DFT results

La4O4TeSe (P4/mmm), (102) surface | r2SCAN | E_surf: 0.79 J m⁻²
Cr3Ta3N (Fd-3m), (110) surface | r2SCAN | E_surf: 2.83 J m⁻²
AcTe3 (Cmcm), (010) surface | r²SCAN+D4 | E_surf: 0.16 J m⁻²
Ga2Sc2ZnO7 (P63mc), (10-10) surface | r2SCAN | E_surf: 1.24 J m⁻²
Tl2Se2O7 (C2/c), (310) surface | r²SCAN+rVV10 | E_surf: 0.28 J m⁻²
CuTaO3 (P21/c), (10-1) surface | r²SCAN+U+rVV10 | E_surf: 1.14 J m⁻²
Zn2Ti2N (P-3m1), (0001) surface | r2SCAN | E_surf: 1.34 J m⁻²
SnMgAg2O4 (C2/c), (11-1) surface | r²SCAN+rVV10 | E_surf: 1.12 J m⁻²
Al10Ga4Ca2Sr10O32Te (I-4), (121) surface | r2SCAN (remark: may be polar) | E_surf: 1.14 J m⁻²
Zn10InGa3O16 (P2/m), (110) surface | r2SCAN | E_surf: 1.09 J m⁻²
PdRe4V2Ti3 (P4/mmm), (101) surface | r2SCAN | E_surf: 3.09 J m⁻²
β-brass (CuZn) (Pm-3m), (110) surface | r2SCAN | E_surf: 1.35 J m⁻²
Ga2Co3WTa2As (C222), (311) surface, treated as non-magnetic | r2SCAN (remark: may be polar) | E_surf: 2.48 J m⁻²
AgHg2BS4 (I-42m), (110) surface | r2SCAN | E_surf: 0.28 J m⁻²
Nb2NaKTe4 (P-3m1), (0001) surface | r²SCAN+rVV10 (remark: may be polar) | E_surf: 0.89 J m⁻²
Hg2Cu5Pd2 (Cmmm), (010) surface | r2SCAN | E_surf: 0.45 J m⁻²
Ga6PtK (P4/mmm), (101) surface | r²SCAN+rVV10 | E_surf: 0.90 J m⁻²
TiHfSr3GeO9 (P3m1), (10-10) surface | r2SCAN | E_surf: 1.12 J m⁻²
Nb3AgY11IO28 (P2), (10-1) surface | r2SCAN | E_surf: 0.92 J m⁻²
BeLa2SrN3 (P4/mmm), (001) surface | PBEsol | E_surf: 0.87 J m⁻²
BeTe (P63mc), (10-10) surface | r²SCAN+rVV10 | E_surf: 0.65 J m⁻²
CaAlSbTe (P63mc), (21-30) surface | r²SCAN+rVV10 | E_surf: 0.55 J m⁻²
Cu2Li4SbAsS8 (P1), (010) surface | r2SCAN | E_surf: 0.25 J m⁻²
Ni2Pt9CuZn3Al (Pmmm), (201) surface | r2SCAN | E_surf: 1.83 J m⁻²
Hg2MgCs2S4 (Ibam), (010) surface | r²SCAN+rVV10 | E_surf: 0.29 J m⁻²
WTe3O12 (P-1), (001) surface, alternative termination | r2SCAN (remark: may be polar) | E_surf: 1.91 J m⁻²
Cu47PdGe6 (P1), (001) surface | r2SCAN | E_surf: 1.33 J m⁻²
Zn2Zr3Si3 (Pmma), (001) surface | r2SCAN | E_surf: 0.99 J m⁻²
W6BaO12 (R-3), (2-1-13) surface | r2SCAN | E_surf: 1.49 J m⁻²
TiVO4(OH) (P-1), (100) surface | r²SCAN+U+rVV10 | E_surf: 0.78 J m⁻²
Ba2AgO3 (Immm), (112) surface | r²SCAN+rVV10 | E_surf: 0.92 J m⁻²
Sn2ZnCdN4 (I-4), (102) surface | r²SCAN+rVV10 | E_surf: 1.83 J m⁻²